First-principles data

| Formula | Symmetry | Functional | Remark | Result |
|---|---|---|---|---|
| vanadium gallium hydride V7Ga3H2 | Cmmm | r2SCAN meta-GGA | - | real part of the relative permittivity at 633 nm -2.4; imaginary part of the dielectric function at 633 nm 25 |
| intermetallic Ti12CuSn3 | Pmmm | r2SCAN meta-GGA | - | formation energy per atom -0.24 eV atom⁻¹ |
| C7H8N2O2 | P-1 | HSE06 hybrid DFT | - | calculated energy band gap 3.33 eV |
| yttrium bismuth oxide Y3BiO6 | Cmc21 | r2SCAN meta-GGA | - | bismuth electric field gradient (Vzz) -24.6 ×10²¹ V/m²; ηQ(Bi) 0.28; Bi quadrupolar coupling constant CQ (absolute value) 251 MHz; highest NQR transition frequency for Bi 41.6 MHz |
| potassium gallium hafnium chloride KGaHfCl6 | P-31c | HSE06 hybrid DFT | - | calculated energy band gap 3.95 eV |
| intermetallic FeCo14Ir | Amm2 | r2SCAN meta-GGA | - | maximum ρλ over the transport axes 12.1 ×10⁻¹⁶ Ω m²; transport spin polarization 60 % |
| intermetallic BaCa2Au | Cmcm | r2SCAN meta-GGA | - | Js 0.010 T; spin polarization at the Fermi level -5 % |
| intermetallic LaIrPd2Al4 | R-3m | r2SCAN meta-GGA | - | lanthanum electric field gradient (Vzz) 4.70 ×10²¹ V/m²; ηQ(La) 0.00; La quadrupolar coupling constant CQ (absolute value) 23.4 MHz; highest NQR transition frequency for La 5.01 MHz; palladium electric field gradient (Vzz) -2.88 ×10²¹ V/m²; ηQ(Pd) 0.00 |
| scandium nickel gallium nitride ScNiGaN | P4/nmm | r2SCAN meta-GGA | metallic, and in good metals electrons carry most of the heat | Pugh's ratio B/G 2.50; longitudinal acoustic velocity 6.20 km/s; transverse acoustic velocity 3.17 km/s; average acoustic velocity 3.55 km/s; Debye temperature (ΘD) 450 K; minimum lattice contribution to the thermal conductivity 1.3 W m-1 K-1 |
| ScCu2Au8 | C2/m | r2SCAN meta-GGA | - | avg. Bader charge (Sc) 1.73 e; avg. Bader charge (Cu) 0.39 e; avg. Bader charge (Au) -0.31 e |
| calcium vanadium nitride Ca6VN5 | P63/mcm | r2SCAN meta-GGA | - | formation energy per atom -1.14 eV atom⁻¹ |
| intermetallic Fe6PdPt5 | Immm | r2SCAN meta-GGA | - | Fe 3d orbital occupancy per atom 6.5; occupied Fe 3d band center relative to the Fermi level -3.28 eV; Pd 4d orbital occupancy per atom 9.3; occupied Pd 4d band center relative to the Fermi level -3.53 eV; Pt 5d orbital occupancy per atom 9.0; occupied Pt 5d band center relative to the Fermi level -3.78 eV |
| intermetallic MgPd4Cu3 | P4/mmm | r2SCAN meta-GGA | - | bulk elastic modulus 153 GPa |
| intermetallic TaV4Ga3 | Immm | r2SCAN meta-GGA | - | net magnetization 0.00 μB per atom |
| yttrium cobalt telluride Y12Co5Te | Immm | r2SCAN meta-GGA | - | avg. Bader charge (Y) 1.14 e; avg. Bader charge (Co) -2.15 e; avg. Bader charge (Te) -1.71 e |
| lithium vanadium fluoride Li4V2F9 | P-3c1 | r2SCAN+U | - | V 3d orbital occupancy per atom 3.2; occupied V 3d band centre relative to the VBM -1.75 eV; F 2p orbital occupancy per atom 5.7; occupied F 2p band centre relative to the VBM -5.41 eV |
| sodium gold oxide Na5AuO3 | C2/m | r2SCAN meta-GGA | - | calculated minimum direct band gap 2.63 eV; calculated SOC-corrected band gap 2.46 eV |
| Nd2Cu2O2SeS | P4mm | r2SCAN meta-GGA | - | in-plane electron effective mass m*ab 0.35 m_0; electron effective mass along [001] 0.56 m_0 |
| titanium tin oxide Ti3SnO8 | P2 | GW (G0W0 from r2SCAN) | - | calculated energy band gap 4.16 eV |
| Ta2VTe6 | C2/m | r2SCAN+rVV10 | - | maximum ρλ over the transport axes 384 ×10⁻¹⁶ Ω m² |
| Sn2Ca6NH | Fm-3m | r2SCAN meta-GGA | - | average electron effective mass 0.21 m_0 |
| intermetallic Mg8AgSn2 | C2/m | r2SCAN meta-GGA | - | unscreened intraband plasma energy 4.52 eV; lowest principal unscreened plasma frequency 4.47 eV; lowest plasmon frequency 11.84 eV; plasmonic FOM (−Re ε/Im ε) at 633 nm 0.42; opaque-surface solar absorptance α_sol 29 %; fraction of daylight transmitted by a 10-nm-thick film 13 % |
| VNi4Cu3 | I4/mmm | r2SCAN meta-GGA | - | volume per atom 11.1 Å^3/atom |
| bismuth palladium zirconium oxide Bi2PdZrO6 | C2 | r2SCAN meta-GGA | - | electron effective mass along the b axis 0.62 m_0; effective electron mass at 2° to the c direction 1.0 m_0; effective electron mass at 2° to the a* axis 13 m_0 |
| intermetallic TaNi6Cu | P-6m2 | r2SCAN meta-GGA | - | interband part of Im ε(ω) at a photon energy of 0.5 eV 123; interband part of Im ε(ω) at a photon energy of 0.75 eV 66; interband part of Im ε(ω) at a photon energy of 1 eV 53; interband part of Im ε(ω) at a photon energy of 1.25 eV 47; interband part of Im ε(ω) at a photon energy of 1.5 eV 33; interband part of Im ε(ω) at a photon energy of 2 eV 27 |
| Ba2SbAt | R-3m | r2SCAN+rVV10 | - | E_above_hull 0.0 meV atom⁻¹; density 5.41 g/cm^3; formation energy with SOC -1.522 eV atom⁻¹ |
| Ti4RhPd | Cmmm | r2SCAN meta-GGA | - | real part of the relative permittivity at 633 nm -1.2; imaginary part of the dielectric function at 633 nm 33 |
| intermetallic Hf3PtCu2 | P-3m1 | r2SCAN meta-GGA | - | hyperbolic bandwidth 0.00 eV; ⟨ε2^inter⟩ (800–2500 nm) 43 |
| Fe2Rh4InAl | P4/mmm | r2SCAN meta-GGA | - | ⟨ε2^inter⟩ (800–2500 nm) 19 |
| barium gallium antimonide BaGaSb | P3m1 | r2SCAN+rVV10 | - | DOS effective mass md* of the conduction band 0.29 m_0; effective density of states for electrons at T = 300 K 3.9e+18 cm⁻³; CB1–CB2 separation 1.65 eV; effective hole mass 0.30 m_0; valence band DOS mass 1.5 m_0; hole effective density of states (Nv) at 300 K 4.6e+19 cm⁻³ |
| strontium calcium neptunium oxide SrCaNp2O8 | C2/m | r2SCAN+U | - | avg. Bader charge (Sr) 1.64 e; avg. Bader charge (Ca) 1.63 e; avg. Bader charge (Np) 2.85 e; avg. Bader charge (O) -1.12 e |
| CaTe2F10 | C2/c | r2SCAN+rVV10 | - | m*h (26° off [101]) 3.6 m_0; hole mass along the b-axis 5.3 m_0; m*h (5° off [10−1]) 9.6 m_0 |